Simulation summary

At the r2SCAN meta-GGA level, a (112̄0)-oriented surface of CaPtZn₂ (space group R3m, No. 160) (4.4 Å thick film) shows a work function of 3.04 eV. According to HSE06 hybrid DFT, BaPtSn3 (space group Fmm2) has a DOS near E_F (about ±0.4 eV) of 0.323 states/eV per atom. According to vdW-DF, a two-dimensional crystal of Hf₃S₂Se₂Te₂ (space group C2, No. 5) (2 ML) has a CBM depth below vacuum of 4.90 eV. According to HSE06 hybrid DFT, a (110)-oriented surface of aluminum monoxycarbide (Al₂CO) (space group I4̄2d, No. 122) (9.4 Å thick film) has a CBM depth below vacuum of 3.36 eV.